Compound & Symmetry & Method & Energy of formation [eV per atom] \\
\hline
PrHBrCl & R3m & r2SCAN+rVV10 & -1.9 \\
CuAsOSe & P21 & DFT-r2SCAN & -0.6 \\
Ba$_{4}$CoTa$_{10}$O$_{30}$ & Imm2 & r2SCAN+U & -3.3 \\
RbAlBP2O8(OH) & P21/c & DFT-r2SCAN & -2.5 \\
Sr$_{3}$Ni$_{2}$Rh$_{7}$ & R-3m & DFT-r2SCAN & -0.2 \\
DyErSe2Br2 & Pmm2 & r2SCAN+rVV10 & -2.2 \\
Co$_{2}$Ni$_{6}$Cu$_{3}$ & R-3m & DFT-r2SCAN & 0.0 \\
HfNi$_{2}$ZnSb$_{2}$ & I-42d & DFT-r2SCAN & -0.5 \\
LaPd$_{2}$GaSi & P4/nmm & DFT-r2SCAN & -0.9 \\
PdInTiTe$_{3}$ & P2$_{1}$/m & r2SCAN+rVV10 & -0.6 \\
CsEuTaS4 & P21/m & r2SCAN+rVV10 & -1.7 \\
La$_{3}$Au$_{2}$Zn$_{2}$Ge$_{4}$ & Immm & DFT-r2SCAN & -0.8 \\
C10H15NO3 & P21 & r2SCAN+rVV10 & -0.3 \\
Li$_{3}$AgPu$_{2}$Se$_{6}$ & C2/m & DFT-r2SCAN & -1.4 \\
La$_{2}$RhIrGe$_{4}$ & Amm2 & DFT-r2SCAN & -0.9 \\
LaAg2Sn2 & C2/m & DFT-r2SCAN & -0.4 \\